Simulation summary

PH3 on Ge(100)-(2×1) with each dimer atom capped by a single Cl, undissociated, 0.78 molecules/nm²
functional: r²SCAN+rVV10
adsorbate net charge from Bader analysis: 0.01 e
vacuum level shift upon adsorption: -0.01 eV

gas-phase dissociation RuCpCl(CO)2⁺ → RuCpCl(CO) + CO⁺
functional: ωB97M-V//ωB97X-D3(BJ)
remark: not checked against measurements
energy change on dissociation at 0 K: 7.73 eV

SrTiO3 perovskite, 0% biaxially strained (001) layer, P1 symmetry, pseudocubic setting with a ≤ b, single domain, fixed cell at 0 K
functional: LDA
remark: the same calculation in r2SCAN+rVV10 missed its lab check; functionals disagree on how polar it is; the cell is polar, so this may be a frozen ferroelectric's response; its symmetry isn't settled; r2SCAN+rVV10 missed a lab check of how strain shifts anatase's soft mode; omits the quantum motion that keeps real SrTiO3 non-polar
induced OOP polarization at 1 MV/cm (dielectrically softer sense): 22.53 μC/cm2
capacitive energy density at 1 MV/cm (E ⊥ film plane, softer bias direction): 7.96 J/cm³

SiH2(OH)-Si(GeH3)3/F⁻ etch reaction (SiGe cluster model, Si-Si bond breaking, aqueous), microsolvated by 3 extra waters, 1 mol/L etchant, associative route
functional: PBE0-D3(BJ)/SMD//B3LYP-D4
remark: this method missed its lab check
G_rel of the reactant complex (RC) at 25 °C, with the infinitely separated reactants set to zero: 23.5 kJ/mol
relative Gibbs energy of TS1 (Si-F formation, 25 °C, separated reactants taken as zero): 46.0 kJ/mol
ΔG(INT1, adduct) at 25 °C relative to separated reactants: 36.9 kJ/mol
relative free energy of the bond-cleaved second intermediate bearing a new group on its center (25 °C, sum of isolated reactants set to zero): 24.3 kJ/mol
free energy of the H-transfer transition state TS3 relative to the isolated reactants at 25 °C: 32.6 kJ/mol
G(product complex) − G(separated reactants) at 25 °C: -30.1 kJ/mol

gas-phase metathesis Si(CH3)3(N(CH3)2) + Zn(C2H5)2 → Si(CH2CH3)(CH3)2(N(CH3)2) + Zn(C2H5)(CH3)
functional: ωB97X-D3(BJ)
Si-C distance (new bond, first product): 1.88 Å
Si–C Mayer bond order in the first product (new bond): 1.08
Si Hirshfeld charge (first product): 0.41 e
newly formed Zn–C bond distance in product 2: 1.94 Å
Mayer bond index for the Zn-C bond formed in the second product: 1.01
Hirshfeld charge of the zinc atom in the second product: 0.48 e

beta-silicon nitride, Ta in an interstitial position, charge +1, spin 1, about S6 symmetry, nucleus: Ta with 6 N at 2.40 to 2.41 Å, part of the defect and with the most spin
functional: PBEsol on HSE06 geometries
remark: transition-metal guests' couplings missed their lab check; much of the isotropic part may be the PAW potential's error; the PAW potential made test molecules' isotropic parts too large; the orbital term is left out, and may be large; the isotropic part lacks core polarization
isotropic part a_iso of the ¹⁸¹Ta hyperfine tensor: 794 MHz

a free-standing (101) film of 8 cation layers cut from tetragonal (P42/nmc) ZrO2, indexed on a 3.6 × 3.6 × 5.2 Å cell, in-plane lattice relaxed, with areas as cut, bare
functional: r²SCAN+rVV10
remark: not checked against measurements
surface energy (mean of both faces): 1.4 J m-2
ΔE_tot w.r.t. the bulk P21/c phase: 303.8 meV per cation
E(parent bulk) − E(monoclinic P21/c bulk): 60.9 meV per cation
absolute vacuum-level difference between the two surfaces: 0.01 eV

a-InZnO (In:Zn = 1:5), Zn atom (bonded to 4 O at 1.92 to 2.13 Å), pristine, quenched model 1
functional: LAK on r²SCAN geometries
remark: such values missed their lab check; a learned potential made the glass
zinc-67 quadrupolar coupling C_Q: 30.9 MHz

the reaction SiCl2I* → SiCl2* + I* on Si-terminated NiSi2(111)
functional: harmonic transition-state theory on r²SCAN+rVV10//rev-vdW-DF2
remark: the same calculation in rev-vdW-DF2 missed its lab check on barriers
lg(k_fwd/s⁻¹) at 200 °C: 3.8
lg(k_fwd/s⁻¹) at 300 °C: 5.3
lg(k_fwd/s⁻¹) at 400 °C: 6.4
common logarithm of the rate constant of the back reaction in s⁻¹ per site, at 300 °C and unit coverages: 5.2

Al(CH3)3 adsorbed on Mo(110) already carrying 10.7 F adatoms per square nanometre, 1.12 nm² surface supercell
functional: rev-vdW-DF2
remark: this method missed its lab check on clean surfaces; the layer rearranges into a higher form than its reference, and a lower one may exist; the layer has a lower arrangement that the search missed
ΔE_ads (negative for stable adsorption): -1.58 eV

CN* on Co(0001), 0.85 nm² surface supercell
functional: optB88-vdW//rev-vdW-DF2
remark: not checked against measurements; the surface itself rearranges
integral formation energy per adsorbate at 5.9 nm⁻² coverage, vs. CH4(g), NH3(g) and H2(g): 2.04 eV
integral formation energy per adsorbate at 7.1 nm⁻² coverage, vs. CH4(g), NH3(g) and H2(g): 2.17 eV

cubic boron arsenide, As antisite on the B site, charge +2, atom: B with 4 As at 2.05 to 2.07 Å, 3.4 Å from the defect
functional: HSE06 ΔSCF on r²SCAN geometries
remark: such values missed their lab check, which had only other elements
binding-energy shift of the B 1s photoemission peak from its position in the defect-free material: 0.88 eV

amorphous HfO2 with 6.7 OH per nm², reaction O-H* + Hf(NMe2)4 → O-Hf(NMe2)3* + HNMe2 (Hf(NMe2)4 = tetrakis(dimethylamido)hafnium) at a full inhibitor layer of CF3COOH (bound by CF3COOH + OH* → C2O2F3* + H2O; 4.2 per nm²), less one molecule per cell,, 1.19 nm² cell, gas at 10 Pa
functional: transition-state theory on rev-vdW-DF2//r²SCAN+rVV10
remark: not checked against measurements; from a constrained structure, not a true saddle; one patch of a glass that a learned potential made; with estimated vibrations
log10 of net reaction events per site per second at 150 °C, disregarding competing reactions: -5.6
log10 of net reaction events per site per second at 250 °C, disregarding competing reactions: -5.5
log10 of net reaction events per site per second at 350 °C, disregarding competing reactions: -5.5

amorphous In2O3, O atom (bonded to 4 In at 2.15 to 2.42 Å), pristine, quenched model 4
functional: LAK on r²SCAN geometries
remark: such values missed their lab check; a learned potential made the glass
¹⁷O quadrupolar coupling constant C_Q: -2.13 MHz

CH3C(O)OOH + SiHF2(GeH3) → CH3COOH + SiF2(OH)(GeH3) (in water), undissociated species, c = 1 mol/L, pure H2O as implicit solvent only
functional: LC-ωPBE-D3(BJ)/SMD//B3LYP-D4
remark: checked against only a few measurements
free-energy change ΔG from reactants to products at 25 °C: -457.2 kJ/mol

IGZO in P2/m, monoclinic, Zn antisite on the Ga site, cation-ordered cell, M = 1 μB at charge 0, M = 0 μB at charge -1
functional: DD-r²SCAN
remark: such values missed their lab check
vertical PL energy, conduction band electron captured by the defect at q = 0: 1.59 eV
vertical photoionisation energy for electron release from charge state -1: 3.71 eV
vertical photoluminescence energy for hole capture at charge -1: 0.37 eV
optical ionization energy (vertical) for hole detrapping from charge 0: 2.49 eV